Calculated properties

Rb4BeP2 (R-3m)
functional: r²SCAN
m_h* (harmonic average over directions): 1.977 m_0

CaH2CdO2Cl2 (P3m1)
functional: AFQMC
atomisation energy per atom: 3.776 eV/atom

famatinite-type AsCu3Se4, +4.5% shear, axes [110] and [001]
functional: HSE
strain-induced change in total energy: 5.294 meV atom⁻¹
shear stress τ: 1.740 GPa

BeSSeTe2Zn3 (Pmm2, #25)
functional: GGA-PBEsol
v_L (polycrystal): 4.445 km s⁻¹
S-wave velocity of the polycrystalline material: 2.436 km s⁻¹
θ_D from elastic constants: 285.4 K